DFT results

C2H5(a) → CH3(a) + CH2(a) on the platinum (111) surface was studied in harmonic transition-state theory on RPBE//rev-vdW-DF2, where its log10 of the forward rate constant in s⁻¹ at 200 °C equals -5.7, its log10 of the forward rate constant in s⁻¹ at 300 °C equals -2.4, its log10 of the forward rate constant in s⁻¹ at 400 °C equals -0.1 and its common logarithm of the rate constant of the back reaction in s⁻¹ per site, at 300 °C and unit coverages equals 0.0.

Within harmonic transition-state theory on rev-vdW-DF2, dissociation of adsorbed BHOC(CH3)(CHC(CH3)(O)) into adsorbed BOC(CH3)(CHC(CH3)(O)) and an adsorbed H atom on the (321) surface of Mo (remark: this method missed its lab check on barriers) is found to have a log10 of the forward rate constant in s⁻¹ at 200 °C of 11.8, a log10 of the forward rate constant in s⁻¹ at 300 °C of 12.1, a log10 of the forward rate constant in s⁻¹ at 400 °C of 12.3 and a common logarithm of the rate constant of the back reaction in s⁻¹ per site, at 300 °C and unit coverages of 9.9.

the reaction CH3OH* → CH3* + OH* on Ir(111) was studied in harmonic transition-state theory on r²SCAN+rVV10//rev-vdW-DF2 (remark: the same calculation in rev-vdW-DF2 missed its lab check on barriers), where its log10 of the forward rate constant in s⁻¹ at 200 °C equals -10.3, its log10 of the forward rate constant in s⁻¹ at 300 °C equals -6.2, its log10 of the forward rate constant in s⁻¹ at 400 °C equals -3.2, its common logarithm of the rate constant of the back reaction in s⁻¹ per site, at 300 °C and unit coverages equals -7.9 and its log10 of the reactive uptake coefficient per gas-surface collision at T = 300 °C equals -15.1.

the elementary step CC(O)O* + * → CO2* + C* on Cu(111) was studied in harmonic transition-state theory on optB88-vdW//rev-vdW-DF2 (remark: the same calculation in rev-vdW-DF2 missed its lab check on barriers), where its log10 of the forward rate constant in s⁻¹ at 200 °C equals 5.7, its log10 of the forward rate constant in s⁻¹ at 300 °C equals 7.1, its log10 of the forward rate constant in s⁻¹ at 400 °C equals 8.1 and its common logarithm of the rate constant of the back reaction in s⁻¹ per site, at 300 °C and unit coverages equals 8.6.

the elementary step ScCl3* + AlH2* → AlH2Cl* + ScCl2* on Al/Sc-terminated Al3Sc(111) was studied in harmonic transition-state theory on r²SCAN+rVV10//rev-vdW-DF2 (remark: the same calculation in rev-vdW-DF2 missed its lab check on barriers; the saddle is only one stage's, and another may be higher; DFT didn't follow the whole path), where its lg(kf/s⁻¹) at 200 °C, site-normalised, unit coverages equals 3.0, its lg(kf/s⁻¹) at 300 °C, site-normalised, unit coverages equals 4.8, its lg(kf/s⁻¹) at 400 °C, site-normalised, unit coverages equals 6.1 and its common logarithm of the rate constant of the back reaction in s⁻¹ per site, at 300 °C and unit coverages equals 13.1.

Within harmonic transition-state theory on r²SCAN+rVV10//rev-vdW-DF2, the elementary step TaI5(ads) + H(ads) → TaI4(ads) + HI(ads) on the Si-terminated (10-12) surface of TaSi2 (remark: the same calculation in rev-vdW-DF2 missed its lab check on barriers; the barrier may be far too high, as the path may not begin at the reactant's lowest pose; only an estimate, as no saddle converged) is found to have a lg(kf/s⁻¹) at 200 °C, site-normalised, unit coverages of -12.8, a lg(kf/s⁻¹) at 300 °C, site-normalised, unit coverages of -8.1, a lg(kf/s⁻¹) at 400 °C, site-normalised, unit coverages of -4.9 and a common logarithm of the rate constant of the back reaction in s⁻¹ per site, at 300 °C and unit coverages of -6.2.

the reaction H2* + Br* → HBr* + H* on Si-terminated tetragonal MoSi2(112) was studied in harmonic transition-state theory on r²SCAN+rVV10//rev-vdW-DF2 (remark: the same calculation in rev-vdW-DF2 missed its lab check on barriers), where its lg(kf/s⁻¹) at 200 °C, site-normalised, unit coverages equals -0.5, its lg(kf/s⁻¹) at 300 °C, site-normalised, unit coverages equals 1.2, its lg(kf/s⁻¹) at 400 °C, site-normalised, unit coverages equals 2.3 and its common logarithm of the rate constant of the back reaction in s⁻¹ per site, at 300 °C and unit coverages equals 10.5.

Within harmonic transition-state theory on rev-vdW-DF2, cyclo[CH(CH2CH3)CH2CH2CH2CH2CH2]* → cyclo[C(CH2CH3)CH2CH2CH2CH2CH2]* + H* on Ru(10-15) (remark: this method missed its lab check on barriers) is found to have a log10 of the forward rate constant in s⁻¹ at 200 °C of 7.7, a log10 of the forward rate constant in s⁻¹ at 300 °C of 8.5, a log10 of the forward rate constant in s⁻¹ at 400 °C of 9.1, a common logarithm of the rate constant of the back reaction in s⁻¹ per site, at 300 °C and unit coverages of 5.3 and a log10 of the reactive uptake coefficient per gas-surface collision at T = 300 °C of 0.0.

Within harmonic transition-state theory on RPBE//rev-vdW-DF2, SiH3Cl* dissociation to SiH2Cl* + H* at the (110) surface of tungsten (remark: it probably has a faster way to split) is found to have a log10 of the forward rate constant in s⁻¹ at 200 °C of 12.8, a log10 of the forward rate constant in s⁻¹ at 300 °C of 12.9, a log10 of the forward rate constant in s⁻¹ at 400 °C of 12.9, a common logarithm of the rate constant of the back reaction in s⁻¹ per site, at 300 °C and unit coverages of 9.3 and a log10 of the reactive uptake coefficient per gas-surface collision at T = 300 °C of 0.0.

Within harmonic transition-state theory on rev-vdW-DF2, the elementary step CCHCHCHC* + * → CHCHCHC* + C* on Rh(111) (remark: this method missed its lab check on barriers) is found to have a log10 of the forward rate constant in s⁻¹ at 200 °C of -4.7, a log10 of the forward rate constant in s⁻¹ at 300 °C of -1.6, a log10 of the forward rate constant in s⁻¹ at 400 °C of 0.5 and a common logarithm of the rate constant of the back reaction in s⁻¹ per site, at 300 °C and unit coverages of 3.0.

Within harmonic transition-state theory on optB88-vdW//rev-vdW-DF2, the elementary step MoO(NH2)Cl4* → MoO(NH)Cl4* + H* on β-Mo2N(001) (Mo/N termination) (remark: the same calculation in rev-vdW-DF2 missed its lab check on barriers) is found to have a log10 of the forward rate constant in s⁻¹ at 200 °C of 2.0, a log10 of the forward rate constant in s⁻¹ at 300 °C of 3.9, a log10 of the forward rate constant in s⁻¹ at 400 °C of 5.3 and a common logarithm of the rate constant of the back reaction in s⁻¹ per site, at 300 °C and unit coverages of 3.8.

AlBrI* → AlI* + Br* on the Al-terminated Al3Ta(110) surface was studied in harmonic transition-state theory on optB88-vdW//rev-vdW-DF2 (remark: the same calculation in rev-vdW-DF2 missed its lab check on barriers), where its log10 of the forward rate constant in s⁻¹ at 200 °C equals 8.0, its log10 of the forward rate constant in s⁻¹ at 300 °C equals 8.7 and its log10 of the forward rate constant in s⁻¹ at 400 °C equals 9.3.

HF* dissociation to F* and H* on the Ni/Si-terminated NiSi(111) surface was studied in harmonic transition-state theory on rev-vdW-DF2 (remark: this method missed its lab check on barriers), where its log10 of the forward rate constant in s⁻¹ at 200 °C equals 10.1, its log10 of the forward rate constant in s⁻¹ at 300 °C equals 10.2, its log10 of the forward rate constant in s⁻¹ at 400 °C equals 10.4, its common logarithm of the rate constant of the back reaction in s⁻¹ per site, at 300 °C and unit coverages equals -7.2 and its log10 of the reactive uptake coefficient per gas-surface collision at T = 300 °C equals -1.7.